Within ωB97M-V//ωB97X-D3(BJ), the ionizing collision of an electron with a free TaHF molecule producing TaH + F⁺ + 2e (remark: not checked against measurements; includes a large, rough spin-orbit shift; a ground state's spin is unsure) is found to have a thermochemical threshold energy at 0 K of 23.69 eV. Within r²SCAN-D4//rev-vdW-DF2, solid Hf(C8H14NO2)2(OtBu)2 (C8H14NO2 has SMILES CC1(C)COC(C(C)(C)[O-])=N1) (crystal of discrete molecules packed in P21/c, 4 f.u. in the primitive cell) (remark: the same calculation in rev-vdW-DF2 missed its lab check on differences between like compounds) is found to have a static sublimation energy (no vibrations) of 120.1 kJ/mol, a sublimation enthalpy at 298 K (estimated as the static energy minus 2RT) of 115.2 kJ/mol and a D4 dispersion part of the static sublimation energy of 84.4 kJ/mol. Within HSE06 on r²SCAN+rVV10 geometries, defect-pyrochlore NaTaO3 (stress-free) (remark: not checked against measurements; the defect-pyrochlore cell's phonons weren't tested) is found to have an energy relative to the perovskite phase of 414.5 meV per formula unit. the elementary step Ti(NH$_3$)F$_2$* → Ti(NH$_2$)F$_2$* + H* at the N/Ti-terminated (100) surface of TiN was studied in r²SCAN+rVV10//rev-vdW-DF2 (remark: this method puts whole depositions too far uphill), where its reaction energy (each species adsorbed separately) equals -0.31 eV. Within r²SCAN, a Zn atom (bonded to 5 O; 3.03 Å from the defect) at an O vacancy holding one H (charge -1; as H on metal; the missing O was bonded to 2 In and 2 Zn; nearest metals Zn at 1.8 Å, In at 2.0 Å, Zn at 2.3 Å, In at 2.7 Å and In at 3.7 Å) in amorphous InGaZnO_x (In/Ga/Zn molar ratio 5/1/6) (remark: such values missed their lab check; a learned potential made the glass; it may ionize in a larger cell; metals trap two of the electrons, and in HSE06 such forms are almost never as stable as charge +1) is found to have a quadrupole coupling C_Q of ⁶⁷Zn of 18.3 MHz and a field-gradient asymmetry η of 0.88. an O vacancy with added F near the interface of amorphous HfO2 on amorphous InGaZnO4 (1.0 Å into the amorphous InGaZnO4 from interface 1) was studied in HSE06 (remark: one site in one model; this method missed its lab check), where its isotropic In-115 hyperfine coupling of the atom with the most spin (charge state 0) equals 5951.1 MHz. layered hexagonal phase of Ga$_{0.75}$Sc$_{0.25}$N with a gadolinium cation fraction of 4.17%, constrained to stay flat (fully relaxed, single Ga$_{34}$Sc$_{12}$Gd$_2$N$_{48}$ SQS) was studied in HSE06 on r²SCAN+rVV10 geometries (remark: this method missed its lab check; 4f levels left out), where its theoretical band gap (counting any defect levels) equals 2.59 eV. The etch step *ZrF4 + HCl(g) → *ZrF4-Cl + H (on 1 O) (HCl splitting its H-Cl bond) on fluorinated monoclinic ZrO2(-111), with 18.0 F per nm² (at a site with one Zr that starts bonded to O at 1.97, O at 1.99, O at 2.24, F at 2.02, F at 2.07, F at 2.16 and F at 2.36 Å, 1.33 nm² cell) was studied in r²SCAN+rVV10 (remark: the product is barely a minimum; the surface is metastable, as it has a lower form), where its change in the cell's outward dipole (with the products adsorbed, from the surface before the step) equals 0.00 e Å. The reaction O(surface) + 1/2 S2(g) → S(surface) + 1/2 O2(g) on initially bare anatase TiO2(101), after replacing 2.6 O per nm² by S (1.16 nm^2 surface supercell) was studied in r²SCAN+rVV10 (remark: not checked against measurements), where its mean reaction energy (from zero up to this coverage) equals 1.86 eV. The reaction O-H* + HfCp2Me2 → O-Hf(C5H5)2Me* + CH4 (HfCp2Me2 = bis(cyclopentadienyl)dimethylhafnium) at a full inhibitor layer of trimethoxy(propyl)silane (bound by Si(nPr)(OMe)3 + H* → SiC5H13O2* + CH4O; 2.5 per nm²) on amorphous HfO$_2$ surface with an OH density of 6.7 nm⁻² (at a gas pressure of 10 Pa, in a 1.19 nm² simulation cell) was studied in transition-state theory on rev-vdW-DF2//r²SCAN+rVV10 (remark: not checked against measurements; from a constrained structure, not a true saddle; one patch of a glass that a learned potential made; with estimated vibrations), where its Arrhenius activation energy of the reaction from the adsorbed state (250 °C) equals 3.89 eV, its log10 of the rate constant of the reaction from the adsorbed state in s⁻¹ (250 °C) equals -26.2 and its log10 of the reaction probability per collision (250 °C) equals -39.2. monoclinic (P21/c) Hf0.5Zr0.5O2 with Si on 6.25% of the cation sites (clamped to the polar phase's (111) plane at +1% biaxial strain, in its own lowest orientation, one quasi-random Hf15Zr15Si2O64 cell) was studied in GGA-PBEsol (remark: not checked against measurements; the monoclinic phase is strongly distorted), where its shortest edge of the pseudocubic cell equals 5.034 Å, its middle edge of the pseudocubic cell equals 5.192 Å and its longest edge of the pseudocubic cell equals 5.402 Å. Within r²SCAN with HSE06 band edges, chlorine at an interstitial site (Cl$_{i}$) in cubic ceric oxide (at the chemical-potential limit giving the lowest formation energy, Δμ(Cl) = -1.2 eV (elemental reference)) (remark: a lower state may be missing; not checked against measurements) is found to have a formation energy with Fermi level at valence band top (charge +3) of 2.02 eV, a formation energy with Fermi level at valence band top (charge +2) of 3.17 eV, a formation energy with Fermi level at valence band top (charge +1) of 3.85 eV, a formation energy with Fermi level at valence band top (charge 0) of 5.49 eV, a formation energy with Fermi level at valence band top (charge -1) of 6.69 eV and a formation energy with Fermi level in mid gap of 4.87 eV. An O vacancy (charge +1; the missing O was bonded to 2 In and 1 Ga; nearest metals Ga at 1.7 Å, In at 1.9 Å, In at 2.4 Å, Zn at 3.2 Å and Zn at 3.3 Å) in amorphous InGaZnO4 (cooled at 3 K/ps) was studied in r²SCAN (remark: not checked against measurements; a learned potential made the glass; this form is never the stable one in HSE06), where its standard deviation of the whole ESR pattern from In, Ga and H hyperfine splittings equals 115.7 mT, its standard deviation of the whole ESR pattern from In, Ga and H hyperfine splittings (without the nucleus that adds most) equals 45.4 mT and its participation ratio of the spin (as a share of a cell of about 170 atoms) equals 0.051. GaN (P63mc) (wurtzite structure, under a constant hydrostatic pressure of 4 GPa, in shear on (0001) along [1-100], other stresses relaxed, stress and strain counted from the hydrostatic state) was studied in GGA-PBEsol (remark: not checked against measurements), where its ideal shear strength (first peak of the true stress) equals 19.3 GPa and its engineering shear strain at the peak stress equals 31.5 %. A C atom (bonded to O and W; one of 3 alike) of intact adsorbed W(CO)6 on bare Pnma-NiSi(010) (shortest cell edge along b) (adsorbate coverage of 0.89 per nm²) was studied in r²SCAN+rVV10 (remark: the thin slab distorts; the surface is metastable, as it has a lower form; a bond of the surface opens), where its bond length C-O equals 1.14 Å, its bond length C-W equals 2.03 Å and its height above the adsorbate-free surface's top heavy atom equals 3.8 Å. an isolated pair of neutral Ne and Y atoms (lowest electronic state found, relative to the separate atoms) was studied in scalar-relativistic ωB97M-V (remark: not checked against measurements), where its interaction energy (0.2 Å apart) equals 7486.0 eV, its interaction energy (0.25 Å apart) equals 4701.8 eV, its interaction energy (0.3 Å apart) equals 3077.9 eV, its interaction energy (0.35 Å apart) equals 2097.0 eV, its interaction energy (0.4 Å apart) equals 1485.3 eV and its interaction energy (0.45 Å apart) equals 1088.8 eV. Within RPBE + transition-state theory with a kT/h prefactor, an In dangling bond with two P and one O back bonds near the interface between HfO$_2$ and In-terminated InP(001) (0.9 Å into the InP from interface 2, the lower cation-terminated (001) face of InP against HfO2, total charge 0, reaction: In• + H2 → In-H + H) (remark: one path at one site in one model; the released atom ends up bonded, not free; not checked against measurements) is found to have a log10 of the zero-point-corrected reverse rate per second (at 125 °C) of 9.5 and a log10 of the zero-point-corrected reverse rate per second (at 400 °C) of 11.1. Within GGA-PBEsol, Mo_6 cluster adsorbed on Ru(0001) (adsorbed without reacting with the surface) (remark: the same calculation in r2SCAN+rVV10 missed its lab check) is found to have an energy of the heaped or upright form less the flat-lying form of 1.19 eV. Within scalar-relativistic r²SCAN, an isolated system of one neutral yttrium atom and one neutral rhodium atom (lowest state found, V(r)/(Z_1Z_2e²/4πε_0r)) (remark: not checked against measurements) is found to have a screening function (1.3 Å apart) of 0.00194, a screening function (1.4 Å apart) of 0.00114, a screening function (1.5 Å apart) of 0.000587, a screening function (1.6 Å apart) of 0.000207, a screening function (1.8 Å apart) of -0.000215 and a screening function (2 Å apart) of -0.000384. An ordered monolayer of the thiol C6H6S (R-SH → RS* + H*, R = phenyl, H* on a surface anion) on clean α-Al$_2$O$_3$(0001) surface (surface density 2.56 molecules per nm², 1 in each cell) was studied in optB88-vdW on rev-vdW-DF2 geometries (remark: this kind of calculation missed its lab check; such changes were mostly too negative), where its change in work function on coating (the step in the vacuum level, with no band bending) equals -0.51 eV. Within transition-state theory on ωB97M-V//r²SCAN+rVV10 with a CCSD(T) cluster correction, the reaction BCl3(g) + H* → BCl2* + HCl(g) (exchange with a surface group; the two bonds swap partners) at a surface Ge atom next to Ge on H-passivated Si(001)-(2×1) (periodic surface cell, 2.36 nm²) (remark: not checked against measurements) is found to have a log10 of the rate constant of crossing the barrier in s⁻¹ (from the adsorbed state, 800 °C) of 5.0. Within HSE06 (partly with r²SCAN force constants) + T-matrix and Boltzmann transport, boron at an interstitial site (B$_{i}$) in 3C-carborundum (#216) (+3 charge state, excluding phonon scattering by free carriers) (remark: the same calculation in r2SCAN missed its lab check on dopants that give free carriers; the defect's scattering is probably a little low; may not be converged in the phonon mesh) is found to have a lattice thermal conductivity at 300 K (1e17 defects/cm³) of 541 W/(m K), a lattice thermal conductivity at 300 K (1e18 defects/cm³) of 536 W/(m K), a lattice thermal conductivity at 300 K (1e19 defects/cm³) of 496 W/(m K), a lattice thermal conductivity at 300 K (1e20 defects/cm³) of 363 W/(m K) and a lattice thermal conductivity at 300 K (1e21 defects/cm³) of 214 W/(m K). gaseous [CuCl]2 (name: copper monochloride dimer) was studied in ωB97X-D3(BJ), where its zero-point energy equals 0.080 eV. The reaction N-H* + Ru(PhEt)(Et-chd) → N-Ru(PhEt)(Et-chd·H)* (Ru(PhEt)(Et-chd) = (1-ethyl-1,4-cyclohexadiene)(ethylbenzene)ruthenium) on a-Si$_3$N$_4$ with 4.3 NH$_2$/nm² and 4.3 NH/nm² (at a gas pressure of 10 Pa, in a 1.16 nm² simulation cell) was studied in transition-state theory on optB88-vdW//r²SCAN+rVV10 (remark: r2SCAN+rVV10 missed its lab check on sticking probabilities; a lower path may exist; crowded by its periodic images; its edge-sharing tetrahedra may be unusually reactive; one patch of a glass that a learned potential made; the path runs on past a lower product; the product can fall back, so it assumes a further step that takes 1 s; the slab has a lower form; with estimated vibrations), where its log10 of the net rate per site in s⁻¹, ignoring competing reactions (150 °C) equals -19.5, its log10 of the net rate per site in s⁻¹, ignoring competing reactions (250 °C) equals -18.7, its log10 of the net rate per site in s⁻¹, ignoring competing reactions (350 °C) equals -18.3 and its log10 of the net rate per site in s⁻¹, ignoring competing reactions (450 °C) equals -17.9.